crystal, symmetry, system, method, ΔE_C (RPBE) [eV]
TcGaAl, P3212, -, RPBE, 2.05
Mo10Ru15Ir14Zn21, C2/m, (001) surface, RPBE, 2.87